Simulation summary

Q: What does DFT-HSE06 give for Cs₂LiGdBr₆ [Fm3̄m]?
A: The theoretical E_gap is 5.08 eV.